Calculated properties

Compound; System; Theory; Remark; Result
OH-terminated amorphous HfO₂ (6.7 OH nm⁻²); tetrakis(dimethylamido)zirconium adsorbed, 1.19 nm² cell; r²SCAN+rVV10; one patch of a glass that a learned potential made; "shortest N–H distance between the molecule and the surface (N in the molecule, H in the surface) 1.89 Å; Bader net charge of the adsorbate 0.08 e"
beta-Si₃N₄ (0001) with 6.0 OH and 6.0 NH groups per nm²; tetrakis(ethylmethylamido)hafnium adsorbed, 1.50 nm² cell; r²SCAN+rVV10; the slab has a lower form; "shortest N–H distance between the molecule and the surface (N in the molecule, H in the surface) 1.57 Å; maximum adsorption-induced Hf–N bond stretching in the molecule 4 %; Bader net charge of the adsorbate 0.13 e"